Calculated properties

Within rev-vdW-DF2//r2SCAN+rVV10, the reaction [C2H5S]* + HfCl4 → Cl* + [C2H5S]HfCl3 at a full inhibitor layer of ethanethiol (bound by EtSH + OH* → C2H5S* + H2O; 3.3 per nm²) on amorphous HfO₂ with 6.7 OH per 100 Å² of surface (lateral cell area: 1.19 nm²) (remark: not checked against measurements; from a constrained structure, not a true saddle; one patch of a glass that a learned potential made; the constraint may raise the top; the products lie above the transition state) is found to have a transition-state energy (relative to the separated reactants) of -0.35 eV. Within HSE06 hybrid DFT, cobalt in an interstitial position in zirconium(IV) oxide in Pca2₁ (remark: a lower state may be missing; this method missed its lab check on levels) is found to have a zero phonon line (hole capture at charge +1) of 2.88 eV, a relaxation energy (hole capture at charge +1) of 1.07 eV, a mean phonon energy (hole capture at charge +1) of 62 meV, a lower bound on the Huang Rhys factor (hole capture at charge +1) of 17.1, a classical barrier to nonradiative capture (hole capture at charge +1) of 0.76 eV and an emission peak if radiative (hole capture at charge +1) of 1.81 eV. An O atom (of a hydroxyl; neighbours Zn at 1.97 Å (which has 4 O), Zn at 2.02 Å (4 O), In at 2.24 Å (6 O); H at 1.006 Å; 1.01 Å from the defect) at interstitial H (charge +1; as a hydroxyl; nearest metals Zn at 2.2 Å, Ga at 2.4 Å, Zn at 2.4 Å, In at 2.6 Å and In at 2.8 Å) in amorphous oxide with a metal composition of In:Ga:Zn = 2:1:1 was studied in r2SCAN with a full core hole (remark: such values missed their lab check; a learned potential made the glass), where its shift of the onset of the O K-edge absorption (relative to the same atom without the defect) equals 2.13 eV and its shift of the centroid of the O K-edge absorption (relative to the same atom without the defect) equals 1.09 eV. Within DFT (PBEsol), Ni_4 on bare β-Mo₂N-type tetragonal W₂N(001) (most stable configuration found, no reaction with the surface) (remark: the same calculation in r2SCAN+rVV10 missed its lab check; rests on an intact structure that is metastable against reacting with the surface; the surface is metastable, as it has a lower form) is found to have a binding energy per atom against isolated adatoms (positive if bound) of -0.02 eV, an energy to detach one atom as an isolated adatom of -0.15 eV, an energy per atom relative to the bulk metal of 0.25 eV, a binding energy per atom against free atoms (positive if bound) of 5.21 eV and an energy to split into adsorbed clusters of 2 and 2 atoms of 0.85 eV. the asymmetric 44.4° grain boundary (1 -11 5)/(-1 -1 1) (Σ21) in CsCl-type RhAl was studied in r2SCAN meta-GGA, where its radius of the largest interstitial hole, to the nearest nucleus equals 2.22 Å. Within transition-state theory on optB88-vdW//r2SCAN+rVV10, the reaction HfI4 → HfI3* + I* at a full inhibitor layer of ethanol (bound by EtOH → C2H5O* + ½ H2; 5.7 per nm²), less one molecule per cell, on clean Ru(0001) (1.57 nm² periodic slab, gas held at 10 Pa) (remark: not checked against measurements; from a constrained structure, not a true saddle; the inhibitors move aside, over an unknown barrier; the rate leaves out the wait in a deeper state, so may be far too fast; the top may be a constrained point on the way into the layer; with estimated vibrations) is found to have a log10 of the net rate per site in s⁻¹, ignoring competing reactions (150 °C) of 3.8, a log10 of the net rate per site in s⁻¹, ignoring competing reactions (250 °C) of 2.9 and a log10 of the net rate per site in s⁻¹, ignoring competing reactions (350 °C) of 2.2. CH₃N on Al/Ir-terminated IrAl(110) was studied in r2SCAN+rVV10//rev-vdW-DF2 (remark: the same calculation in rev-vdW-DF2 missed its lab check), where its formation energy (against CH4(g), NH3(g) and H2(g)) equals 0.79 eV. The APB on (110) in aluminium antimonide in F4̄3m (translated parallel to the fault from the ideal position, 2×10²⁰ conduction electrons per cm³) was studied in LDA on r2SCAN geometries (remark: not checked against measurements), where its fault energy equals 407 mJ/m². Within PBE0-D3(BJ)/SMD//B3LYP-D4, the aqueous oxidation of the Si-C bond of Si(OSiH3)3-CH3 (a cluster model of a low-k organosilicate) by peracetic acid (microsolvated by 3 additional H2O, c(etchant) = 1 mol/L, oxidation in multiple steps) (remark: this method missed its lab check; the change with temperature is unreliable) is found to have a log10 of the Eyring rate per bond in s⁻¹ (80 °C, 1 mol/L of etchant) of -11.4. Within HSE06 on r2SCAN geometries, an O atom (bonded to 2 In and 1 Zn; 3.60 Å from the defect) at an O vacancy (charge 0; the missing O was bonded to 1 In, 1 Ga and 2 Zn; nearest metals Ga at 1.8 Å, Zn at 1.9 Å, Zn at 2.4 Å, In at 2.5 Å and In at 3.4 Å) in amorphous oxide with a metal composition of In:Ga:Zn = 3:1:2 (remark: such values missed their lab check; a learned potential made the glass) is found to have a quadrupole coupling C_Q of ¹⁷O of 5.79 MHz. A C atom (bonded to N and 3 C; C-N 1.50 Å, C-C 1.52 to 1.53 Å) of intact adsorbed W(NtBu)2(NMe2)2 on bare alpha-Al₂O₃ (0001) (coverage 0.73 × 10¹⁴ cm⁻²) was studied in r2SCAN ΔSCF on r2SCAN+rVV10 geometries (remark: not checked against measurements), where its core-level C 1s binding-energy shift (relative to C bonded to N and 3 C in gaseous W(NtBu)2(NMe2)2) equals 0.29 eV, its initial-state part of the C 1s shift (relative to C bonded to N and 3 C in gaseous W(NtBu)2(NMe2)2) equals 1.10 eV and its final-state (screening) part of the C 1s shift (relative to C bonded to N and 3 C in gaseous W(NtBu)2(NMe2)2) equals -0.81 eV. The oxygen vacancy in wurtzite beryllium monoxide in P6₃mc (lowest formation energy configuration for each q) was studied in HSE06 hybrid DFT (remark: not checked against measurements), where its transition level above valence band (+2/+1) equals 3.96 eV, its pressure coefficient of the transition level's height above the valence band (+2/+1) equals -24 meV/GPa and its pressure coefficient of the transition level's depth below the conduction band (+2/+1) equals 74 meV/GPa.